Simulation summary

At the DFT (PBE) level, ordered Hf0.5Ti0.5Si2 [F222, no. 22] (+1% strain applied along the [001] axis) shows a mean atomic volume of 15.4 Å3/atom.

According to DFT (PBE), BaMnPBi [I4/mmm, no. 139] (-3% strain applied along the [001] axis) (remark: not the ground state) has a mean atomic volume of 27.4 Å3/atom.

At the SevenNet-l3i5 (machine-learned potential) level, TaVS5 [I4mm, no. 107] shows a mean atomic volume of 31.9 Å3/atom.

According to MACE-MPA-0 (machine-learned potential), Ni2OS [P-6m2] (at 10 GPa) has a mean atomic volume of 11.5 Å3/atom.